[DFT-PBEsol] YTiGe (I4/mmm, tetragonal): electron phonon coupling lambda (carriers by spin, minority) = 0.59, transport electron phonon coupling (carriers by spin, minority) = 0.68
[DFT-r2SCAN] Ca₂Pt₃Ge (R-3m, rhombohedral): field gradient Vzz (Pt) = -18.8 ×10²¹ V/m², field gradient's asymmetry (Pt) = 0.80
[r2SCAN with HSE06 band edges] corundum-type In2O3 (R-3c), Pr on In's site, in the growth that favours it most: formation energy with Fermi level at valence band top (charge +1) = 0.42 eV
[DFT-r2SCAN] TiNb₁₄Ir (Cmmm, orthorhombic): field gradient Vzz (Ir) = 2.36 ×10²¹ V/m², field gradient's asymmetry (Ir) = 0.30
[GW (G0W0@r2SCAN)] Ca₂AuSb (Fm-3m, cubic): calculated band gap = 0.57 eV
[r2SCAN with spin–orbit coupling] orthorhombic perovskite calcium zirconium sulfide: undoped Seebeck coefficient (b, 900 K) = 98 μV/K
[DFT-r2SCAN] Co₂Ni₇ (P-31m, trigonal): width of hyperbolic range = 0.00 eV
[r2SCAN+rVV10 with HSE06 band edges] monoclinic bismuth vanadate (010) on germanium selenide (001) (remark: this method missed its lab check): conduction offset (film less substrate) = -0.79 eV
[DFT-r2SCAN] Mg₈IrPd₂ (Immm, orthorhombic), Ir-193 Moessbauer spectrometry: quadrupole splitting (Ir) = -2.09 mm/s, field gradient Vzz (Ir) = -13.5 ×10²¹ V/m², field gradient's asymmetry (Ir) = 0.10
[r2SCAN with HSE06 band edges] α-NbO2 (I41/a), Nb vacancy, site 16f at 0.13 0.38 0.22, in the growth that favours it most (remark: further charges may be stable; The perfect crystal gains by a distortion that a defect or a carrier set off in another calculation, so it is probably unstable at 0 K, and these numbers are for the undistorted form): formation energy with Fermi level at valence band top (charge +3) = -1.53 eV, formation energy with Fermi level at valence band top (charge +1) = 0.54 eV
[r2SCAN with HSE06 band edges] dimolybdenum boride in contact with InAlAs₂(001) (remark: this method failed its lab check): electron barrier = 0.77 eV, hole barrier = 0.59 eV
[DFT-r2SCAN] a-Ti₀.₉Nb₀.₁O₂.₀₅/gallium nitride heterojunction (remark: a learned potential made the glass): insulator density = 3.210 g/cm³, insulator's optical permittivity = 4.334
[DFT-HSE06] La-1111 (P4/nmm, tetragonal), (1 1 3) face, terminated by a half layer of Fe₂As₂, with La, 2 O, La, Fe₂As₂ and La beneath, from the bulk band edges: surface ionization energy = 4.04 eV
[DFT-r2SCAN] Sr₃V₂O₃S₄ (P6₃, hexagonal): rms displacement along one axis at 298 K (Sr) = 0.115 Å, rms displacement along one axis at 298 K (V) = 0.092 Å, rms displacement along one axis at 298 K (O) = 0.122 Å, rms displacement along one axis at 298 K (S) = 0.107 Å
[r2SCAN with spin–orbit coupling] manganese selenide (P4/nmm, tetragonal): orbital moments (spins along c, Mn) = 0.021 μB, orbital moments (spins along a, Mn) = 0.014 μB
[DFT-r2SCAN] Y₂HfIr₄Si₃ (P-4m2, tetragonal): field gradient Vzz (Hf) = 8.60 ×10²¹ V/m², quadrupole coupling size (Hf) = 701 MHz, highest NQR line (Hf) = 150 MHz